Simulation summary

one Ta atom on suspended single-layer 1H-MoTe2 with one O substituting for Te on the upper side
functional: RPBE on r2SCAN+rVV10 geometries
remark: not checked against measurements; the top is a crossing of two electronic states; the path crosses beside the opening; a trap on the path costs more to leave; from below, a trap on the path costs more to leave
penetration barrier from above, relative to the landing site: 3.89 eV
activation energy for passing through the sheet from below, starting from the landing site: 0.29 eV

Y adatom on a free-standing 1T-PtSe2 monolayer with a nearest-neighbour Se divacancy across the layer, one vacancy in the top and one in the bottom face
functional: RPBE on r2SCAN+rVV10 geometries
remark: not checked against measurements; a trap on the path costs more to leave; leaving the opening costs more
barrier to cross the sheet from its landing position: 0.68 eV

one Re atom on free-standing monolayer 1T-PtSe2 with one Pt vacancy
functional: HSE06+rVV10 on r2SCAN+rVV10 geometries
remark: not checked against measurements; the top is a crossing of two electronic states; a trap on the path costs more to leave; from below, a trap on the path costs more to leave
penetration barrier from above, relative to the landing site: 0.17 eV
activation energy for passing through the sheet from below, starting from the landing site: 4.52 eV

one Ca atom on suspended single-layer 1H-MoSe2 with one O substituting for Se on the upper side
functional: HSE06+rVV10 on r2SCAN+rVV10 geometries
remark: not checked against measurements; assumes that the spin changes freely
penetration barrier from above, relative to the landing site: 3.90 eV
activation energy for passing through the sheet from below, starting from the landing site: 2.90 eV
through-plane migration barrier across the sheet from the deepest site: 3.93 eV

one Br atom on free-standing graphene with a four-atom hole (one C and its three neighbours)
functional: HSE06-D3(BJ) on r2SCAN+rVV10 geometries
remark: r2SCAN+rVV10 missed the one such barrier measured; bonds of the sheet break open; partly strain, at r2SCAN+rVV10's lattice constant
E_a for sheet penetration from the landing site: 0.71 eV
relative energy ΔE at the permeation TS (vs. free atom): -0.61 eV
transition-state energy for crossing the sheet vs. ½ Br2: 0.54 eV
transmission transition-state energy referenced to the adsorbed atom on the undefected layer: -0.03 eV

one Re atom on a free-standing 1H-MoSe2 monolayer with a top-bottom Se vacancy pair at the closest possible separation
functional: r2SCAN+rVV10
remark: not checked against measurements; leaving the opening costs more
barrier to cross the sheet from its landing position: 1.25 eV
through-plane migration barrier across the sheet from the deepest site: 1.35 eV

one Re atom on free-standing monolayer 1H-MoTe2 with one Te vacancy in the upper face
functional: RPBE on r2SCAN+rVV10 geometries
remark: not checked against measurements; the top is a crossing of two electronic states; from below, a trap on the path costs more to leave; assumes that the spin changes freely
penetration barrier from above, relative to the landing site: 4.35 eV

lone chromium (Cr) atom on free-standing pristine monolayer h-BN, lattice stretched 2% in both in-plane directions
functional: rev-vdW-DF2 on r2SCAN+rVV10 geometries
remark: not checked against measurements; assumes that the spin changes freely
barrier to cross the sheet from its landing position: 5.33 eV

one silicon atom on defect-free free-standing single-layer hexagonal BN
functional: HSE06-D3(BJ) on r2SCAN+rVV10 geometries
remark: r2SCAN+rVV10 missed the one such barrier measured; bonds of the sheet break open; the atom probably desorbs more easily than it passes; assumes that the spin changes freely; partly strain, at r2SCAN+rVV10's lattice constant
E_a for sheet penetration from the landing site: 5.72 eV

one Ta atom on free-standing pristine monolayer 1H-WSe2, at 4% biaxial tension
functional: rev-vdW-DF2 on r2SCAN+rVV10 geometries
remark: not checked against measurements; may not be converged; a trap on the path costs more to leave
barrier to cross the sheet from its landing position: 0.83 eV

V single atom on defective free-standing 1H-MoSe2 monolayer with a four-atom vacancy (1 Mo + 3 neighbouring Se) cut from the upper side
functional: r2SCAN+rVV10
remark: not checked against measurements; leaving the opening costs more
penetration barrier from above, relative to the landing site: 0.82 eV
activation energy for passing through the sheet from below, starting from the landing site: 0.82 eV

single Cr atom on suspended single-layer 1T-ZrS2 with one V_S in the top face
functional: r2SCAN+rVV10
remark: not checked against measurements
penetration barrier from above, relative to the landing site: 2.08 eV
activation energy for passing through the sheet from below, starting from the landing site: 1.93 eV
through-plane migration barrier across the sheet from the deepest site: 2.13 eV

one Hf atom on suspended single-layer 1H-MoSe2 with one O substituting for Se on the upper side
functional: rev-vdW-DF2 on r2SCAN+rVV10 geometries
remark: not checked against measurements; from below, a trap on the path costs more to leave; the highest hop lies on one face, not in the crossing; leaving the opening costs more
penetration barrier from above, relative to the landing site: 1.85 eV
activation energy for passing through the sheet from below, starting from the landing site: 0.00 eV

lone Na atom on unsupported monolayer 1H-MoS2 with one S vacancy on the upper face, under 6% in-plane biaxial tension
functional: HSE06+rVV10 on r2SCAN+rVV10 geometries
remark: not checked against measurements
penetration barrier from above, relative to the landing site: 2.54 eV
activation energy for passing through the sheet from below, starting from the landing site: 2.72 eV

one Sr atom on free-standing monolayer 1H-MoSe2 with two neighbouring empty Se columns
functional: r2SCAN+rVV10
remark: not checked against measurements; leaving the opening costs more
barrier to cross the sheet from its landing position: 0.94 eV

single F atom on suspended graphene containing a 21.8° pentagon-heptagon tilt grain boundary
functional: HSE06-D3(BJ) on r2SCAN+rVV10 geometries
remark: r2SCAN+rVV10 missed the one such barrier measured; bonds of the sheet break open; the atom probably desorbs more easily than it passes; partly strain, at r2SCAN+rVV10's lattice constant
E_a for sheet penetration from the landing site: 5.29 eV

one Pb atom on free-standing monolayer 1T-HfS2 with one S vacancy in the upper face
functional: rev-vdW-DF2 on r2SCAN+rVV10 geometries
remark: not checked against measurements
penetration barrier from above, relative to the landing site: 4.44 eV
activation energy for passing through the sheet from below, starting from the landing site: 3.22 eV

Ca adatom on a free-standing 1T-PtS2 monolayer with a nearest-neighbour S divacancy across the layer, one vacancy in the top and one in the bottom face
functional: rev-vdW-DF2 on r2SCAN+rVV10 geometries
remark: not checked against measurements; the empty opening is metastable
barrier to cross the sheet from its landing position: 2.31 eV

one Re adatom on free-standing monolayer h-BN with a tetravacancy (one N and its three neighbours removed) whose 6 rim atoms each hold one H
functional: r2SCAN+rVV10
remark: not checked against measurements; a trap on the path costs more to leave; assumes that the spin changes freely
barrier to cross the sheet from its landing position: 1.35 eV

one Ti atom adsorbed on 6% biaxially tensile-strained free-standing pristine monolayer 1H-MoS2
functional: rev-vdW-DF2 on r2SCAN+rVV10 geometries
remark: not checked against measurements; may not be converged; a trap on the path costs more to leave; the highest hop lies on one face, not in the crossing; this method shows no barrier at that structure
barrier to cross the sheet from its landing position: -0.01 eV

one Pb atom on free-standing monolayer 1H-WSe2 with two neighbouring empty Se columns
functional: RPBE on r2SCAN+rVV10 geometries
remark: not checked against measurements; leaving the opening costs more
barrier to cross the sheet from its landing position: 2.65 eV

F/1H-MoS2 (one F atom, free-standing monolayer, one top-side V_S)
functional: r2SCAN+rVV10
remark: r2SCAN+rVV10 missed the one such barrier measured; bonds of the sheet break open; the atom probably desorbs more easily than it passes
barrier to pass through the sheet from where it lands, from above: 5.96 eV
bottom-to-top penetration barrier from the landing site: 3.47 eV

single Si atom on suspended graphene containing a 21.8° pentagon-heptagon tilt grain boundary
functional: r2SCAN+rVV10
remark: r2SCAN+rVV10 missed the one such barrier measured; bonds of the sheet break open; a lower site may be missing; the atom probably desorbs more easily than it passes
E_a for sheet penetration from the landing site: 4.02 eV

one H atom on free-standing monolayer 1H-WSe2 with two Se vacancies, one in each face and as close as they can be
functional: r2SCAN+rVV10
remark: r2SCAN+rVV10 missed the one such barrier measured; only between two bound sites, not for getting free
E_a for sheet penetration from the landing site: 0.50 eV